* (100) monoclinic Al3Ag4 surface (C2/m), 11.0 Å film: DFT-PBEsol mean distance to the nearest neighbour 2.690 Å, distance between the film's outermost nuclei 9.718 Å, shortest distance between two atoms 2.628 Å
* (001) cubic lanthanum monoxide surface (I-43m), 11.1 Å film: DFT-r2SCAN mean distance to the nearest neighbour 2.307 Å, distance between the film's outermost nuclei 8.678 Å, shortest distance between two atoms 2.278 Å
* TiZn6 (R-3m), (0001) surface, 6.9 Å film: DFT-r2SCAN mean distance to the nearest neighbour 2.479 Å, distance between the film's outermost nuclei 5.107 Å, shortest distance between two atoms 2.424 Å
* TaNi2Al (Fm-3m), (110) surface, 12.6 Å film: DFT-r2SCAN mean distance to the nearest neighbour 2.494 Å, distance between the film's outermost nuclei 10.56 Å, shortest distance between two atoms 2.447 Å
* (001) monoclinic Au4Y surface (C2/m), 9.4 Å film: DFT-r2SCAN mean distance to the nearest neighbour 2.909 Å, distance between the film's outermost nuclei 8.425 Å, shortest distance between two atoms 2.858 Å
* Ba5Sr4 (I4/mmm), (100) surface, 14.3 Å film: DFT-r2SCAN mean distance to the nearest neighbour 4.270 Å, distance between the film's outermost nuclei 12.48 Å, shortest distance between two atoms 4.212 Å
* CsIrS2 (P63/mmc), (11-20) surface, 5.6 Å film: DFT-r2SCAN mean distance to the nearest neighbour 2.600 Å, distance between the film's outermost nuclei 5.312 Å, shortest distance between two atoms 2.289 Å
* rhombohedral MoWTa2O11 (R3m), two-dimensional (2D) nanosheet, 1 layer: r2SCAN+rVV10 mean distance to the nearest neighbour 1.806 Å, height between the outermost atoms 9.114 Å, lattice constant a 5.670 Å
* (11-20) trigonal PdRh surface (P3m1), 8.1 Å film: DFT-r2SCAN mean distance to the nearest neighbour 2.609 Å, distance between the film's outermost nuclei 6.812 Å, shortest distance between two atoms 2.510 Å
* ZrSn2Se6 (R-3), sheet, 2 layers: HSE06+D3 mean distance to the nearest neighbour 2.700 Å, height between the outermost atoms 9.575 Å, mean spacing of the layers 6.439 Å
* (100) orthorhombic MoHfN2 surface (Pnma), 8.1 Å film: DFT-r2SCAN mean distance to the nearest neighbour 2.067 Å, distance between the film's outermost nuclei 7.025 Å, shortest distance between two atoms 1.829 Å
* (010) monoclinic AuLiP2 surface (C2/m), 8.0 Å film: DFT-r2SCAN mean distance to the nearest neighbour 2.271 Å, distance between the film's outermost nuclei 7.386 Å, shortest distance between two atoms 2.134 Å
* Sc3SiN, (100) thin film, about 9 Å thick (on the ordered crystal's own axes), with Ga for the outermost Sc: DFT-PBEsol mean distance to the nearest neighbour 2.276 Å, height between the outermost atoms 8.502 Å, distance from a replaced site to the nearest atom of the rest of the film 2.298 Å
* (10-10) hexagonal RuSc6Ge2 surface (P-62m), 6.2 Å film: DFT-r2SCAN mean distance to the nearest neighbour 2.709 Å, distance between the film's outermost nuclei 4.779 Å, shortest distance between two atoms 2.652 Å
* gamma′-gallium selenide (R-3m), two-dimensional (2D) nanosheet, 3 layers: r2SCAN+D3(BJ) mean distance to the nearest neighbour 2.441 Å, height between the outermost atoms 20.76 Å, mean spacing of the layers 8.013 Å
* NdSBr (P21/c), (010) surface, 7.0 Å film: DFT-PBEsol mean distance to the nearest neighbour 2.682 Å, distance between the film's outermost nuclei 5.869 Å, shortest distance between two atoms 2.553 Å
* (11-20) hexagonal VKSe2 surface (P63/mmc), 8.7 Å film: DFT-r2SCAN mean distance to the nearest neighbour 2.604 Å, distance between the film's outermost nuclei 8.748 Å, shortest distance between two atoms 2.312 Å
* (10-10) trigonal Y3PBi2 surface (P-3m1), 14.6 Å film: DFT-PBEsol mean distance to the nearest neighbour 2.886 Å, distance between the film's outermost nuclei 13.90 Å, shortest distance between two atoms 2.611 Å
* (110) tetragonal Ag2SiAs2 surface (I-42d), 14.4 Å film: DFT-HSE06 mean distance to the nearest neighbour 2.451 Å, distance between the film's outermost nuclei 13.71 Å, shortest distance between two atoms 2.281 Å
* (010) orthorhombic Ag3Au2 surface (Immm), 6.1 Å film: DFT-r2SCAN mean distance to the nearest neighbour 2.866 Å, distance between the film's outermost nuclei 4.076 Å, shortest distance between two atoms 2.859 Å
* (11-20) rhombohedral Cu2Ni3Ru2 surface (R3m), 6.4 Å film: DFT-PBEsol mean distance to the nearest neighbour 2.404 Å, distance between the film's outermost nuclei 5.098 Å, shortest distance between two atoms 2.308 Å
* (11-20) trigonal Mg2SrP2 surface (P-3m1), 6.4 Å film: DFT-HSE06 mean distance to the nearest neighbour 2.639 Å, distance between the film's outermost nuclei 4.358 Å, shortest distance between two atoms 2.515 Å
* La2Sc2Sb2P (I4/mmm), (100) surface, 12.0 Å film: DFT-r2SCAN mean distance to the nearest neighbour 2.755 Å, distance between the film's outermost nuclei 10.37 Å, shortest distance between two atoms 2.419 Å
* (010) orthorhombic Al2ZnAu2 surface (Pmmn), 4.3 Å film: DFT-r2SCAN mean distance to the nearest neighbour 2.545 Å, distance between the film's outermost nuclei 3.003 Å, shortest distance between two atoms 2.510 Å